Computed values

1. β-N₄Si₃, Tc_Si, charge 0, spin 1/2, about Cs symmetry, nucleus: Tc with 4 N at 1.87 to 2.02 Å, part of the defect and with the most spin: DD-PBE0 on HSE06 geometries net spin on the atom (in its Voronoi cell) 0.736 electrons
2. gas-phase ion-pair formation e⁻ + MoF5(hmds) → MoF4(hmds)⁺ + F⁻ + e⁻, hmds: bis(trimethylsilyl)amido: B2GP-PLYP-D3(BJ)//ωB97X-D3(BJ) (remark: not checked against measurements) thermochemical threshold energy at 0 K 7.41 eV
3. bare p(2×2)-reconstructed Si(100) with tilted dimers, reaction SiH2Cl2 → SiH2Cl* + Cl* (dissociative adsorption), 1.18 nm² cell: r2SCAN+rVV10 (remark: its k-points omit Γ, so the gap may be too wide) highest occupied level of the slab (before the step, relative to vacuum) -5.35 eV, lowest unoccupied level of the slab (before the step, relative to vacuum) -4.90 eV
4. bare anatase TiO2(101), C atom (in C9H21O3Ti; bonded to H, O and 2 C; C-O 1.45 Å, C-C 1.51 to 1.52 Å; one of 2 alike) of the adsorbed product of the step Ti(OiPr)4 → Ti(OiPr)3* + OiPr*, coverage 0.86 per nm²: HSE06 ΔSCF on r2SCAN+rVV10 geometries (remark: its lab check passed, but had no case like this; the product may have lower forms) core-level C 1s binding energy (from the vacuum level of the adsorbate-free surface, calibrated to one measured line) 292.05 eV
5. NNb [P6̄m2, #187], vacancy-mediated migration of Be, on N's site, paired with a vacancy of N: r2SCAN (remark: not checked against measurements) solute-vacancy binding energy (positive if they attract) 0.46 eV
6. hydroxylated hexagonal La₂O₃(0001) at a coverage of 10.0 OH per nm², reaction O-H* + AlEt3 → O-AlEt2* + C2H6 (first ligand exchange), 1.20 nm² cell: RPBE//r2SCAN+rVV10 (remark: not checked against measurements) adsorption energy before reaction (negative if bound) -0.83 eV, reaction energy (from the separated reactants to the separated products) -2.42 eV, reaction energy (from the separated reactants to the separated products, at the best site found) -2.26 eV, reaction energy (from the separated reactants to the adsorbed products, before desorption) -2.16 eV, desorption energy of the gaseous product -0.26 eV
7. cubic O₃Y₂ [Ia3̄, #206], (Al_Y–Hf_Y) defect complex, charge +1, on the Y site with 6 O at 2.25 to 2.33 Å and the Y site with 6 O at 2.28 Å: r2SCAN (remark: such values missed their lab check) initial-state O 1s binding-energy shift from the perfect crystal (one atom 3.6 Å from the defect's centre) 0.44 eV, initial-state O 1s binding-energy shift from the perfect crystal (one atom 3.9 Å from the defect's centre) 0.31 eV, initial-state O 1s binding-energy shift from the perfect crystal (one atom 4.0 Å from the defect's centre) 0.31 eV
8. aqueous cleavage of the Si-Si bond of SiH(OSiH3)(SiH3)-SiH3 (a cluster model of silicon's native oxide) by acid hydrolysis with H3O⁺, 3 further explicit waters, etchant at 1 mol/L, direct path with no adduct: r2SCAN-D4/SMD//B3LYP-D4 (remark: this method missed its lab check; probably too high, as the hydronium must stay beside the bond) Gibbs energy of the reactant complex relative to the separated reactants (25 °C) 39.7 kJ/mol, Gibbs energy of the transition state relative to the separated reactants (Si-O forms, Si-Si breaks and 2 H transfers, 25 °C) 156.1 kJ/mol, Gibbs energy of the product complex relative to the separated reactants (25 °C) -45.4 kJ/mol
9. reaction Al(EtCp)Cl* → AlCl* + (EtCp)* on Al-terminated NiAl(100): harmonic transition-state theory on r2SCAN+rVV10//rev-vdW-DF2 (remark: the same calculation in rev-vdW-DF2 missed its lab check on barriers; an adsorbate's ring lies on the surface, and has nearly left its metal; the barrier may be far too high, as the path may not begin at the reactant's lowest pose; no saddle, as the path falls straight to the products) log10 of the forward rate constant in s⁻¹ (200 °C) 8.3, log10 of the forward rate constant in s⁻¹ (300 °C) 9.5, log10 of the forward rate constant in s⁻¹ (400 °C) 10.3
10. crystalline CrF₃ [R-3c], etch reaction CrF3(s) + HCl(g) → CrF2Cl(g) + HF(g): RPBE//r2SCAN+rVV10 (remark: only r2SCAN+rVV10 has a lab check's verdict) overall reaction energy per atom removed 1.45 eV
11. atomic N on a single SnS₂ sheet (1T polytype, isolated adatom): r2SCAN+rVV10 distance to the nearest S atom (at the easiest hop's saddle) 1.54 Å, height above the clean surface's outermost atom (at the easiest hop's saddle) 1.26 Å, Bader charge (at the easiest hop's saddle) -1.03 e, magnitude of its Hirshfeld spin moment (at the easiest hop's saddle) 0.68 μB
12. splitting of surface-bound (CH₃)₂NNH₂ into surface-bound CH₃N(CH₂)NH₂ and H on the molybdenum (110) surface already carrying 2.3 cyclopentadienyl ligands per square nanometer, 1.75 nm² cell: r2SCAN+rVV10//rev-vdW-DF2 (remark: the same calculation in rev-vdW-DF2 missed its lab check on clean surfaces' barriers; any barrier to entering the layer is left out) energy of the transition state relative to the gas-phase reactant -0.88 eV
13. a-Ga-Zn-O (cation ratio Ga:Zn = 5:1), Ga atom (bonded to 4 O at 1.82 to 1.92 Å) (the 2nd highest in coupling of 3 such), defect-free, quenched sample 6: HSE06 on r2SCAN geometries (remark: such values missed their lab check; a learned potential made the glass) quadrupole coupling C_Q of ⁷¹Ga -14.5 MHz
14. gaseous Cu(nacnac)(CNMe), name: (N,N'-dimethyl-2,4-pentanediiminato)(methyl isocyanide)copper: ωB97M-V without VV10//ωB97X-D3(BJ) (remark: not checked against measurements) mean static electronic polarizability 25.9 Å³
15. Cl substituting for Ti at the coincidence interface of C54 TiSi2(001) with N-terminated wurtzite AlN(000-1), substituting on the most compressed Ti site, one solute atom per 0.79 nm², matched at 4:9 surface cells, rotated by 0.1°, AlN strained by 2.5% and 1.9%, with a the shortest axis and c the longest: r2SCAN (remark: not checked against measurements; an idealized interface, with no sites tried inside the AlN; the solute relaxes over 1 Å off that site) segregation energy from a substitutional site in bulk TiSi2 (negative if bound) -2.49 eV
16. bare (111)-oriented platinum surface, ordered monolayer of the carboxylic acid C7H6O2 (R-COOH → RCOO* + ½ H2, R = phenyl), 3.75 molecules per nm², 1 per cell: rev-vdW-DF2 mean number of bonds to the surface 2 per molecule, mean bond length from the molecule's O to the surface's Pt 2.12 Å
17. first transition state in the aqueous cleavage of the Si-O bond of Si(OH)3-OSi(CH3)3 (a cluster model of a silylated oxide or low-k film) by F⁻, 3 further explicit waters, etchant at 1 mol/L, associative path; at this point: Si-F forms: ωB97M-V/SMD//B3LYP-D4 Si-O Wiberg bond order (bond to the leaving group) 0.64, intrinsic atomic orbital charge on the central Si 1.89 e, intrinsic atomic orbital charge on the leaving O -1.00 e, Si-F Wiberg bond order (forming bond) 0.23
18. GaN(0001) with a 3/4 ratio of F to top-layer Ga, after replacement of 2.9 N per nm² with 3 F per N, 1.05 nm² cell: RPBE//r2SCAN+rVV10 (remark: a rebuilt layer, which a real surface needn't reach; the polar slab has an unscreened field) shift of the vacuum level from the unmodified surface (against the potential deep in the slab) 0.21 eV
19. free-standing (001) slab of monoclinic (P21/c) Hf₀.₅Zr₀.₅O₂ with 2 cation layers, Hf and Zr in alternate planes, with 2 H2O taken up on each face per 27 Å² cell: r2SCAN on r2SCAN+rVV10 geometries (remark: the same calculation in r2SCAN+rVV10 missed its lab check) surface energy (mean of both faces, relative to the crystal and free H2O at 0 K) -0.09 J/m²
20. an extra Ir atom in amorphous SiO2 with one OH group to six Si, mean over cells' lowest sites: HSE06 on r2SCAN geometries (remark: not checked against measurements; the glass is a bond-switching model) transition level above valence band (+3/+2) 0.27 eV, transition level above valence band (+2/+1) 2.16 eV, transition level above valence band (+1/0) 3.37 eV, transition level above valence band (0/-1) 4.75 eV
21. reaction AlH2(acac)* → AlH2* + acac* on Ni2Al3(10-11), acac: acetylacetonate: non-spin-polarized r2SCAN+rVV10//rev-vdW-DF2 (remark: the same calculation in rev-vdW-DF2 missed its lab check; these minima needn't be the lowest) forward barrier from the local minimum just before the transition state 0.437 eV, reverse barrier from the local minimum just after the transition state 0.065 eV
22. bare AlN(101̄0) slab, etch step *AlCl + Cl2(g) → *AlCl-Cl + Cl (on 1 Al), where Cl is shared with Al (Cl2 splitting its Cl-Cl bond; once the site has reacted with 1 Cl2), 0.93 nm² cell: r2SCAN+rVV10 (remark: the product is barely a minimum) change in the cell's outward dipole (with the products adsorbed, from the surface before the step) -0.24 e Å
23. amorphous CaMgSi₂O₆ network, one N2 molecule, at one cell's bottleneck, in a ring of 1 Ca, 1 Mg, 3 Si and 5 O atoms, centred 1.49 Å from the nearest atom of the undisturbed glass, closest contact N to O 2.34 Å: rev-vdW-DF2 on r2SCAN+rVV10 geometries (remark: not checked against measurements; a learned potential made the glass; bonds of the glass change; a lower path may be missing) barrier to permeation (highest point of the easiest path through the glass, relative to the free gas) 3.20 eV, barrier to diffusion (highest point of the easiest path through the glass, relative to the lowest site) 2.53 eV
24. the gas-phase protolysis Pt(CH3)2(cod) + HBr → Pt(CH3)(cod)Br + CH4, cod: 1,5-cyclooctadiene: ωB97M-V//ωB97X-D3(BJ) Eckart tunneling factor at the highest transition state (100 °C) 2.2, Eckart tunneling factor at the highest transition state (200 °C) 1.6, Eckart tunneling factor at the highest transition state (300 °C) 1.4, Eckart tunneling factor at the highest transition state (400 °C) 1.3
25. Hf on Si's site near the interface of pseudomorphic Si0.75Ge0.25 on Si(001), 2.1 Å into the Si0.75Ge0.25 from interface 1, at a site bonded to 4 Si: TASK (remark: one site in one model; one charge is only metastable; includes a wider rearrangement of the stack) transition level above valence band of Si0.75Ge0.25 (+2/0) -0.56 eV
26. BiSbTe₃ [P2/m, #10], Mo_Sb, an ordered alloy: r2SCAN+rVV10 (remark: the spin is unsure) unpaired electrons (charge 0) 3, local moment on the Mo atom (charge 0, in its PAW sphere) 2.49 μB
27. atomic oxygen occupying a subsurface interstice of aluminum/cobalt-terminated CoAl(110), the most weakly bound atom of an adsorbed layer of 4.4 O atoms/nm² (3 per cell), with the others left on the surface, most stable site 2.15 to 4.3 Å deep: RPBE on rescaled rev-vdW-DF2 geometries (remark: the same calculation in rev-vdW-DF2 missed its lab check on pure metals; magnetic, but relaxed without spin) energy relative to O on the surface 3.15 eV
28. monoclinic HfO₂ [P2₁/c, #14], (Sn_Hf–Ta_Hf) defect complex, charge 0, spin 1/2, about C1 symmetry, nucleus: O with 3 Hf at 2.10 to 2.21 Å and 1 Sn at 2.36 Å, 2.36 Å from the atom with the most spin: HSE06 (remark: this charge is never the stable one) isotropic ¹⁷O hyperfine coupling a -65.9 MHz, axial ¹⁷O hyperfine coupling b (A∥ = a + 2b) -7.12 MHz, quadrupole coupling eQVzz/h of ¹⁷O -1.40 MHz, field-gradient asymmetry η 0.21, net spin on the atom (in its Voronoi cell) 0.061 electrons, net s spin on the atom (in its PAW sphere) 0.007 electrons
29. freestanding (100)-oriented HfO₂ thin film 6 cation layers thick, cut from the ferroelectric orthorhombic Pca2_1 phase, polar axis c, 1×2 cell, bare, doped with 2 Sc for Hf and 1 O vacancy per 51 Å² cell, dopants in the second cation layer: one-shot HSE06 on r2SCAN+rVV10 orbitals and geometries (remark: not checked against measurements) solution energy (taking up bixbyite Sc2O3 and giving off monoclinic HfO2) 0.483 eV per Sc
30. an O vacancy near the interface of amorphous SiO2 on β-Ga2O3(010), 2.4 Å into the β-Ga2O3 from interface 1, at a site bonded to 4 Ga: HSE06 (remark: one site in one model) net spin moment (charge state 0) 0.00 μB, shortest distance across the vacancy, Ga-Ga (charge state 0) 2.69 Å
31. O-site vacancy in amorphous quaternary In–Al–Zn–O, In:Al:Zn = 3:1:2, mean over sites: HSE06 (remark: a learned potential made the glass; probably too shallow; leaves out levels buried in the valence band, so may be too shallow; some of its traps are shallow in r2SCAN, and may ionise in a larger cell) filled Kohn-Sham defect level relative to the conduction band minimum (charge 0) -1.22 eV
32. intermediate in the aqueous cleavage of the Si-Si bond of SiH2F-SiH3 (a cluster model of silicon) by OH⁻ with N(CH3)4⁺, 3 further explicit waters, etchant at 1 mol/L, its parts already together, associative path; at this point: adduct: ωB97M-V/SMD//B3LYP-D4 Si-Si Wiberg bond order (bond to the leaving group) 0.94, intrinsic atomic orbital charge on the central Si 0.93 e, intrinsic atomic orbital charge on the leaving Si 0.29 e, Si-O Wiberg bond order (new bond) 0.48